{"compound": "amorphous InGaZnO₄ quenched at 270 K/ps", "system": "O atom (bonded to 3 In and 1 Ga at 1.91 to 2.27 Å), defect-free, quenched sample 6", "method": "LAK on r2SCAN geometries", "remark": "such values missed their lab check; a learned potential made the glass; the sign means little, as η is near 1", "¹⁷O C_Q [MHz]": -2.65}